Q: What does DFT (LDA) give for NiAs-type BeTe (#194)?
A: The computed band gap is 0.00 eV.
In experiments on BeTe (zinc blende, F-43m), the band gap is 2.8 eV (300 K, indirect, optical reflection).

Task: estimate the vdW-DF2 result for tetragonal Nb2MoRu (#123).
Answer: volume 17.4 Å³ per atom

Q: What does PET-OMat-S (machine-learned potential) give for rhombohedral CrTiCN (#160) (at 7.5 GPa)?
A: The lowest optical phonon at the zone centre (negative if imaginary) is 143.0 cm⁻¹.

Task: estimate the DFT (LDA) result for L12 ZnPt3 (#221) (remark: without LO-TO splitting).
Answer: highest zone-center phonon frequency 203 cm⁻¹

Q: What does MS0 give for tetragonal Zn4HgSeTe4 (#82)?
A: The computed smallest direct gap is 0.928 eV.

Q: What does EAM (force field) give for CoPt7 (I4/mmm)?
A: The shear modulus (Hill average) is 72.89 GPa, the Young's modulus (Hill average) is 201.5 GPa, the elastic constant C11 is 359.1 GPa, the elastic constant C12 is 253.1 GPa, the elastic constant C13 is 250.7 GPa and the elastic constant C33 is 344.1 GPa.

Q: What does HISS+SOC give for tetragonal WIrCu (#129)?
A: The computed band gap is 0.00 eV.

Task: estimate the r2SCAN+D3(BJ) result for monoclinic CaThBr6 (#12).
Answer: lattice constant a 7.110 Å, lattice constant b 11.81 Å, lattice constant c 7.099 Å, density 4.376 g/cm³, mean distance to the nearest neighbour 2.846 Å and β of the conventional cell 107.0 °